DFT results

Task: estimate the r2SCAN+U result for Zn5Co19O32 (No. 160).
Answer: net magnetic moment μ 0.00 Bohr magnetons per atom

Task: estimate the DFT (r2SCAN) result for MgHf2Ti2 (Cmmm).
Answer: net magnetic moment μ 0.00 Bohr magnetons per atom

Q: What does DFT (r2SCAN) give for scandium (No. 194)?
A: The net magnetic moment μ is 0.00 Bohr magnetons per atom.

Task: estimate the DFT (r2SCAN) result for Y12Co5Ge (Immm).
Answer: net magnetic moment μ 0.00 Bohr magnetons per atom

Q: What does DFT (r2SCAN) give for Li2NbVS4 (No. 187)?
A: The net magnetic moment μ is 0.00 Bohr magnetons per atom.

Q: What does DFT (r2SCAN) give for CrPd3Au2 (Cmmm)?
A: The net magnetic moment μ is 0.00 Bohr magnetons per atom.

Q: What does DFT (r2SCAN) give for PdCrPaO6 (No. 163)?
A: The net magnetic moment μ is 0.00 Bohr magnetons per atom.

Q: What does r2SCAN+rVV10 give for Rb2ScPuSe4 (No. 10)?
A: The net magnetic moment μ is 0.62 Bohr magnetons per atom.